When the recoil ejection of Cl from the surface of clean Cu(110) surface after addition of 16.7 Cl/nm² (Cl atom 2.61 Å below the topmost atom, with 2 Cl-Cu bonds to the surface, recoil along the outward surface normal, 0.72 nm² cell, 0 K) is calculated with RPBE on r2SCAN geometries (remark: the same calculation in r2SCAN missed its lab check on differences between elements' cohesive energies), the frozen-atom removal energy (to take neutral Cl far away with every atom frozen) is 3.82 eV. We ran RPBE on r2SCAN geometries on the recoil ejection of Cu from the surface of bare Cu2O(111) (kick along the outward normal to the Cu atom, which has 1 Cu-O bond to the surface and lies 1.23 Å below the highest atom, 1.24 nm² cell at 0 K) (remark: not checked against measurements) and found that its frozen-atom removal energy (to take neutral Cu far away with every atom frozen) is 2.44 eV.